formula  symmetry  system  method  result
ordered Sc2In0.5Al0.5  P-6m2, hexagonal  sheared by +1.5% between the [0001] and [1-100] axes  DFT (PBEsol)  electronic density of states near the Fermi level (within about 0.2 eV) 1.364 states/eV per atom; total energy per atom referenced to zero strain 0.717 meV atom⁻¹; shear stress 0.712 GPa
MgPdTe  F-43m, cubic  -  hybrid DFT (HSE06)  electronic density of states near the Fermi level (within about 0.2 eV) 0.027 states/eV per atom
RhPt5  C2/m, monoclinic  -  rVV10  electronic density of states near the Fermi level (within about 0.2 eV) 1.861 states/eV per atom
HfVS2Se2  C2/m, monoclinic  -  vdW-DF-cx  electronic density of states near the Fermi level (within about 0.2 eV) 0.485 states/eV per atom; near-E_F spin polarization 82.51 %; largest on-site spin moment 1.113 μ_B
Ga2AlN2P  P3m1, trigonal  ε_biax = +2% in the (11-20) plane  mTASK  electronic density of states near the Fermi level (within about 0.2 eV) 0.040 states/eV per atom
BaAg2VS4  I222  -  DFT (PBEsol)  electronic density of states near the Fermi level (within about 0.2 eV) 0.438 states/eV per atom; near-E_F spin polarization 97.69 %; largest on-site spin moment 0.907 μ_B
TaRuN2  Pmma  -  optB86b-vdW  electronic density of states near the Fermi level (within about 0.2 eV) 0.573 states/eV per atom
omega-titanium  -  -  DFT-LDA  electronic density of states near the Fermi level (within about 0.2 eV) 1.020 states/eV per atom; average electron speed at the Fermi level 2.409 10⁵ m/s